crystal	space group	method	average volume per atom [A^3/atom]
molybdenum monocarbide (MoC)	P63mc, hexagonal	PET-MAD-S 1.6 (machine-learned potential)	12.0